Calculated properties

Calculations on an added sulfur atom in amorphous WSi2 (in one cell, at the highest saddle of the easiest endless path, with nearby atoms Si 2.17, W 2.36, W 2.37, Si 2.45, W 2.78 Å away) with r2SCAN meta-GGA (remark: a learned potential made the glass; no mode is imaginary here, as the unstable one also moves the host) yield a lowest of the three normal-mode frequencies of sulfur in a rigid host of 148 cm⁻¹, a frequency of the second-lowest of the three sulfur vibrational modes with the host held fixed of 355 cm⁻¹ and a vibrational frequency ν_max of S (highest of 3 modes, fixed host) of 373 cm⁻¹. With r2SCAN meta-GGA, we obtain for Sn diffusion in the Ir bulk (remark: this method missed its lab check) an energy penalty for substitutional occupancy by Sn relative to its most stable state there of 0.00 eV and an excess energy of the Sn_Ir–V_Ir defect complex over the most favorable Sn state there of 1.21 eV. With r2SCAN meta-GGA, we obtain for GeTe (germanium monotelluride) (R3m, no. 160) (polar rhombohedral structure, in compression along [10-10], other stresses relaxed) an elastic strain energy per atom under a compressive strain of 0.8% of 0.4 meV atom⁻¹, an elastic strain energy per atom under a compressive strain of 2% of 2.3 meV atom⁻¹, an elastic strain energy per atom under a compressive strain of 4% of 9.5 meV atom⁻¹, an elastic strain energy per atom under a compressive strain of 6% of 21.5 meV atom⁻¹ and an elastic strain energy per atom under a compressive strain of 8% of 37.4 meV atom⁻¹. With harmonic transition-state theory on rev-vdW-DF2, we obtain for the reaction CH3I* → CH3* + I* on Co/Si-terminated CoSi2(110) (remark: this method missed its lab check on barriers) a log10 of the forward rate constant in s⁻¹ at 200 °C of 3.7, a log10 of the forward rate constant in s⁻¹ at 300 °C of 5.2, a log10 of the forward rate constant in s⁻¹ at 400 °C of 6.3, a log10 k_b (s⁻¹ per site, unit coverages) at 300 °C of -4.6 and a log10 γ at 300 °C, γ = reaction probability per gas-surface collision of -3.3.